Crystal	System	Theory	Remark	Result
2×1-reconstructed Si(001), otherwise H-terminated	reaction SiHCl3(g) → SiCl3* + H* (dissociative adsorption) at the two atoms of one dimer (bare Si and bare Si), surface cell area 2.36 nm²	transition-state theory on rev-vdW-DF2//r2SCAN+rVV10	r2SCAN+rVV10 missed its lab check on barriers	log10 of the rate in s⁻¹ per unoccupied site for gas-phase reactant at 1 Torr crossing the barrier at 400 °C 0.8; log10 of the rate in s⁻¹ per unoccupied site for gas-phase reactant at 1 Torr crossing the barrier at 600 °C 1.0; log10 of the rate in s⁻¹ per unoccupied site for gas-phase reactant at 1 Torr crossing the barrier at 800 °C 1.1; log10 of the rate in s⁻¹ per unoccupied site for gas-phase reactant at 1 Torr crossing the barrier at 1000 °C 1.2; log₁₀ of the first-order rate constant for reaction from the adsorbed state, in s⁻¹, at 400 °C 9.3; log₁₀ of the first-order rate constant for reaction from the adsorbed state, in s⁻¹, at 600 °C 9.9
amorphous SiO₂ surface bearing 4.1 OH per square nanometer	etch step (*O)3SiF + CH2F2(g) → (*O)2SiF2 + *OCH2F (CH2F2 breaking the Si-O back bond), attack on the 1.63 Å bond of the Si with pre-reaction bonds to F (1.58 Å) and O (1.60, 1.61, 1.63 Å), in a cell of 1.45 nm²	transition-state theory on HSE06-D3(BJ)//r2SCAN+rVV10 with a CCSD(T) cluster correction	r2SCAN+rVV10 missed its lab check on barriers; a lower path may exist; one patch of a glass that a learned potential made; one site of one small amorphous model; the reference surface relaxed to a lower form; the surface is metastable, as it has a lower form	log10 of the forward rate per vacant site (s⁻¹) from the gas at a reactant partial pressure of 1 Torr and 25 °C -39.9; log10 of the forward rate per vacant site (s⁻¹) from the gas at a reactant partial pressure of 1 Torr and 250 °C -21.9; log10 of the forward rate per vacant site (s⁻¹) from the gas at a reactant partial pressure of 1 Torr and 600 °C -12.1; base-10 logarithm of the first-order rate constant in s⁻¹ for reaction of the adsorbed reactant at 25 °C -35.0; base-10 logarithm of the first-order rate constant in s⁻¹ for reaction of the adsorbed reactant at 250 °C -14.8; base-10 logarithm of the first-order rate constant in s⁻¹ for reaction of the adsorbed reactant at 600 °C -4.0
(OH + H)/Si₀.₅Ge₀.₅(100) (one Si–OH and one Ge–H per dimer, alternate sides of the row)	etch step (*Ge)(*GeH)(*Si)Si(OH) + H2O(g) → (*Ge)(*Si)Si(OH)2 + *GeH2 (H2O breaking the Si-Ge dimer bond), central Si, starting bonds to O/Si/Ge/Ge = 1.66/2.36/2.40/2.46 Å, dissociation of the 2.46 Å bond, 1.22 nm² per cell	transition-state theory on RPBE//r2SCAN+rVV10	r2SCAN+rVV10 missed its lab check on barriers; one random arrangement of the alloy	log10 of the forward rate per vacant site (s⁻¹) from the gas at a reactant partial pressure of 1 Torr and 25 °C -19.6; log10 of the forward rate per vacant site (s⁻¹) from the gas at a reactant partial pressure of 1 Torr and 250 °C -10.1; log10 of the forward rate per vacant site (s⁻¹) from the gas at a reactant partial pressure of 1 Torr and 600 °C -5.0; base-10 logarithm of the first-order rate constant in s⁻¹ for reaction of the adsorbed reactant at 25 °C -12.9; base-10 logarithm of the first-order rate constant in s⁻¹ for reaction of the adsorbed reactant at 250 °C -2.2
H-covered Ge(001)-2×1	reaction PH3(g) + H* → PH2* + H2(g) (exchange with a surface group; the two bonds swap partners) at a surface Ge atom, surface cell area 2.56 nm²	transition-state theory on ωB97M-V//r2SCAN+rVV10	not checked against measurements	log10 of the rate in s⁻¹ per unoccupied site for gas-phase reactant at 1 Torr crossing the barrier at 300 °C -17.1; log10 of the rate in s⁻¹ per unoccupied site for gas-phase reactant at 1 Torr crossing the barrier at 400 °C -14.1; log10 of the rate in s⁻¹ per unoccupied site for gas-phase reactant at 1 Torr crossing the barrier at 500 °C -11.8; log₁₀ of the first-order rate constant for reaction from the adsorbed state, in s⁻¹, at 300 °C -10.1; log₁₀ of the first-order rate constant for reaction from the adsorbed state, in s⁻¹, at 400 °C -6.8; log₁₀ of the first-order rate constant for reaction from the adsorbed state, in s⁻¹, at 500 °C -4.3